Simulation summary

tetragonal Cu2Ag5 (I4/mmm, No. 139) | r2SCAN | energy of formation: 0.07 eV/atom